First-principles data

a (11-20)-oriented CrMoF6 surface (space group R-3, #148) (top layer F, then F and F, from the bulk band edges) was studied in HSE06, where its electron affinity equals 3.9 eV.